Q: What does HSEsol give for Ta4Te5Se3 (space group Cm) (remark: doubtful: it includes the strain energy of another functional's geometry)?
A: The energy of mixing from TaSe2 and TaTe2 in the P-3m1 structure is 6.903 meV/atom.

Task: estimate the r²SCAN result for V3N (space group P6322, #182) (constrained to the Fe3N lattice) (remark: without LO-TO splitting).
Answer: highest zone-center phonon frequency 784 cm⁻¹

Q: What does HSE give for CdHg5S2Se4 (space group P1, #1)?
A: The calculated band gap is 0.25 eV.

Q: What does r²SCAN give for MgAl2Se4 (space group I-42m, #121)?
A: The lowest optical phonon at the zone centre (negative if imaginary) is 93.89 cm⁻¹, the mean electronic relative permittivity is 4.946, the long-wavelength refractive index (mean over directions) is 2.224 and the birefringence (extraordinary less ordinary index) is -0.076.

Task: estimate the PET-OMat-S (machine-learned potential) result for CaCo3SnGe (space group P-6m2, #187) (constrained to the CaRh3SnGe lattice).
Answer: lowest optical phonon at the zone centre (negative if imaginary) 21.59 cm⁻¹

Q: What does r²SCAN give for K3TaS2Se2 (space group Fmm2, #42)?
A: The hole mass (harmonic mean over directions) is 1.131 m_e.

Q: What does GGA-PBEsol give for YAl3N4 (space group R3m, #160) (remark: without LO-TO splitting)?
A: The highest zone-center phonon frequency is 808 cm⁻¹.

Task: estimate the r²SCAN result for ZnAlBiS (space group R3m).
Answer: density of states within about 0.2 eV of the Fermi level 0.051 states/eV per atom